1. orthorhombic AlNNb₃ [Cmcm, No. 63]: optB88-vdW (remark: doubtful: it includes the strain energy of another functional's geometry) formation enthalpy -0.7 eV/atom
2. cubic MgSn [Pm-3m, No. 221]: DFT-PBEsol (remark: doubtful) mean magnitude of the group velocity on the Fermi surface 13.04 10⁵ m/s
3. tetragonal NiOsSc₂ [P4/mmm, No. 123]: DFT-HSE06 formation enthalpy -0.6 eV/atom
4. Sr2Zn3GaSn4 [P-4m2]: PET-MAD-S 1.6 (machine-learned potential) lowest optical phonon frequency at Γ (imaginary shown as negative) 27.21 cm^-1
5. tetragonal Bi₂Ca₄O [I4/mmm, No. 139], (100) in-plane biaxial strain of +4.5%, no out-of-plane cell relaxation: AM05 (remark: doubtful) electron effective mass m* 0.08 m_e
6. tetragonal FeSi₂ [I4/mmm, No. 139]: MACE-MPA-0 (machine-learned potential) relative energy vs. the Cmce polymorph 190.3 meV/atom
7. orthorhombic FeO₂Zn [Pmmm, No. 47]: AM05 (remark: doubtful: it includes the strain energy of another functional's geometry) formation enthalpy -1.1 eV/atom
8. rhombohedral C₃N₆Y₂ [R-3c, No. 167]: DFT-HSE06 unit-cell edge length a 6.458 angstrom, lattice parameter c 29.62 angstrom, ρ 2.773 g/cm3, mean NN distance 1.423 angstrom, shortest center-to-vertex distance in the Y coordination polyhedron 2.333 angstrom, d_max from Y to its first coordination shell 2.384 angstrom
9. monoclinic CoCrLi₂O₄ [C2/m, No. 12], +1% strain applied along the [001] axis: DFT-HSE06 theoretical bandgap 3.7 eV
10. tetragonal MnNiRhTa [I-4m2, No. 119], -0.75% strain applied along the [001] axis: DFT-PBEsol unit-cell edge length a 3.745 angstrom, lattice parameter c 7.494 angstrom, ρ 12.56 g/cm3, mean NN distance 2.648 angstrom, shortest center-to-vertex distance in the Rh coordination polyhedron 2.648 angstrom, d_max from Rh to its first coordination shell 2.649 angstrom
11. rhombohedral Co₃Y [R-3m, No. 166]: vdW-DF-cx theoretical bandgap 0.0 eV
12. monoclinic CCuNO [P2₁/m, No. 11]: HSE06+D3 unit-cell edge length a 3.514 angstrom, b 5.683 angstrom, lattice parameter c 5.830 angstrom, ρ 3.015 g/cm3, mean NN distance 1.357 angstrom, interaxial angle β in the conventional cell 86.92 °
13. rhombohedral Al₃As₅BIn [R3m, No. 160], under +1.5% shear between [11-20] and [1-100]: MACE-MPA-0 (machine-learned potential) strain energy per atom 0.494 meV/atom, shearing stress 0.463 GPa
14. monoclinic GaO₄Sb [C2/m, No. 12]: OFR2 (remark: doubtful: it includes the strain energy of another functional's geometry) formation enthalpy -1.5 eV/atom
15. trigonal Ba₂CaO₉ScTi₂ [P-3m1, No. 164]: mBEEF V/N 13 Å³ per atom
16. ZrCo6Sn4Si2 [P-6m2]: PET-OMat-S (machine-learned potential) (remark: without LO-TO splitting) highest phonon wavenumber at q = 0 (without LO–TO splitting) 328 cm^-1
17. orthorhombic CoW₅ [Cmmm, No. 65]: DFT-HSE06 net spin moment 0.4 μ_B/atom
18. PdAu2In [P3m1]: DFT-r2SCAN average DOS within approximately ±0.2 eV of the Fermi level 0.358 states/eV per atom, mean magnitude of the group velocity on the Fermi surface 7.665 10⁵ m/s
19. Fr2AsOF5 [I4mm]: PET-MAD-S 1.6 (machine-learned potential) (remark: without LO-TO splitting) highest phonon wavenumber at q = 0 (without LO–TO splitting) 862 cm^-1
20. tetragonal Ac₂MnO₄ [I4/mmm, No. 139]: SevenNet-0 (machine-learned potential) V/N 16 Å³ per atom
21. hexagonal Al₂B₆Sc [P6/mmm, No. 191]: MACE-MPA-0 (machine-learned potential) formation enthalpy -0.3 eV/atom
22. trigonal AgAuCu₃In [P-3m1, No. 164], P-3m1 chemical order, 0% hetero-pairs: OFR2 (remark: doubtful: it includes the strain energy of another functional's geometry) formation enthalpy 0.0 eV/atom
23. orthorhombic CO₂ [Pbcn, No. 60]: r2SCAN+D3(BJ)-ATM relative energy vs. the P42/mnm polymorph 4.43 meV/atom
24. monoclinic C₄H₄As₈ [P2₁/c, No. 14], at 4 GPa: r2SCAN+D3(BJ) d_max from As to its first coordination shell 2.714 angstrom, volumetric strain -16.09 %